m-hafnium oxide, Al_Hf–S_O pair, charge state +3, 3-fold coordinated O site, C1 symmetry by HSE06 at r2SCAN's lattice → mean separation of the defect's sulfur atom from 2 neighbouring oxygen atoms 1.573 Å